Calculated properties

Formula & Space group & Case & Theory & Remark & Work function Φ [eV] & measured \\
\hline
Fe$_{4}$IrAl$_{5}$ & - & (110) thin film, thickness ~8 Å, Zn replacing the outermost Al atoms & HSE06 & doubtful & 4.56 & - \\
Ni2CuAl2 & P3m1 & (11-20) surface, 4.0 Å film & PBEsol & - & 4.61 & - \\
α-TiCl$_{3}$ & - & isolated sheet, 2L & LDA & - & 5.37 & - \\
Pb3Sn2Se5 & R-3m & (11-20) surface, 6.4 Å film & LDA & - & 4.56 & - \\
(110) Mg$_{4}$Pd$_{5}$Au surface & P4/mmm & 9.1 Å thick & AM05 & - & 3.89 & - \\
Zr3Ni2Si4 & C2/m & (110) surface, 10.8 Å film & HSE06 & - & 3.66 & - \\
Fe5Ir & Cmmm & (010) surface, 17.3 Å film & r2SCAN & - & 3.58 & - \\
(10$\bar{1}$0) Y$_{3}$IrAg$_{2}$ surface & P$\bar{3}$m1 & 8.6 Å thick & r2SCAN & - & 3.32 & - \\
(010) La$_{6}$SbTe$_{3}$S$_{2}$ surface & C2/m & 19.6 Å thick & r2SCAN+SOC & - & 2.33 & - \\
(100) HfTiV$_{2}$O$_{8}$ surface & Cmmm & 9.7 Å thick & r2SCAN & - & 6.33 & - \\
(101) La$_{5}$Ag$_{4}$Sn surface & P4/mmm & 14.6 Å thick & HISS & - & 3.25 & - \\
RhAs & - & (100) thin film, slab thickness of about 11 Å & HSE06 & - & 5.05 & - \\
LaIrCoO6 & P312 & (11-20) surface, 10.1 Å film & PBEsol & - & 5.76 & - \\
MgScPt & - & (001) thin film, thickness: approx. 8 Å, indexing: ordered cell & HSE06 & - & 3.37 & - \\
(11$\bar{2}$0) BaMgZn$_{2}$Ga$_{2}$ surface & P$\bar{3}$m1 & 4.4 Å thick & rev-vdW-DF2 & doubtful & 3.85 & - \\
(11$\bar{2}$0) MgSc$_{2}$Se surface & R$\bar{3}$m & 3.6 Å thick & LDA & - & 3.71 & - \\
RbCuF$_{3}$ & - & (100) thin film, thickness ~12 Å, Cl replacing the outermost F atoms & PBEsol & - & 6.74 & - \\
Ti$_{4}$Mo$_{3}$ & - & (10$\bar{1}$1) thin film, slab thickness ca. 11 Å, Miller indices {433} in the underlying cubic lattice, Nb substitution at the outermost Ti positions & HSEsol & - & 3.35 & - \\
(001) YZrGe surface & I4/mmm & 7.9 Å thick & vdW-DF3-opt1 & - & 3.02 & - \\
VSe$_{5}$ & Cmcm & isolated sheet, 1 layer thick & MS-B86bl & - & 4.27 & - \\
MoPt$_{2}$Si$_{2}$Ge & - & (010) thin film, thickness t ≈ 9 Å (ordered-cell indices), Sn substitution at the outermost Si sites & optB88-vdW & - & 4.48 & - \\
(11$\bar{2}$0) YScO$_{2}$ surface & R$\bar{3}$m & 10.6 Å thick & r2SCAN+D3(BJ)-ATM & - & 2.49 & - \\
(001) Rb surface & I4/mmm & 16.0 Å thick & HISS & - & 2.08 & Rb (Im-3m): work function 2.13 eV (mean of literature values) \\
(10$\bar{1}$0) MgLaCu surface & P$\bar{6}$2m & 19.8 Å thick & r2SCAN & - & 2.83 & - \\
(11$\bar{2}$0) Sc$_{4}$RhInGa$_{2}$ surface & R$\bar{3}$m & 9.5 Å thick & optPBE-vdW & - & 3.72 & - \\
(001) IrSiTe surface & P2$_{1}$/c & 11.6 Å thick & WC & - & 4.78 & - \\
BaPdZn2 & Cmcm & (001) surface, 11.3 Å film & LDA & - & 3.68 & - \\
YScAu2Ga2 & P-3m1 & (11-20) surface, 4.4 Å film & HSE06 & - & 3.98 & - \\
(10$\bar{1}$0) TaCo surface & P6$_{3}$/mmc & 4.3 Å thick & PBEsol & - & 4.40 & - \\
(100) SrHfPt surface & P4/nmm & 9.3 Å thick & PBEsol & - & 3.15 & - \\
(11$\bar{2}$0) NaZrS$_{2}$ surface & R$\bar{3}$m & 5.4 Å thick & HSE06 & doubtful & 3.51 & - \\
(101) Y$_{5}$Ru$_{4}$Ni surface & P4/mmm & 9.9 Å thick & PBEsol & - & 3.32 & - \\